DFT results

Formula & Symmetry & Method & Mean bond length between the Pd site and its 10 nearest neighbours [Å] \\
\hline
PdSi4TiZr2 & Pm & DFT (PBEsol) & 2.758 \\
Au2PdCuIn2 & C2 & DFT (PBEsol) & 2.743 \\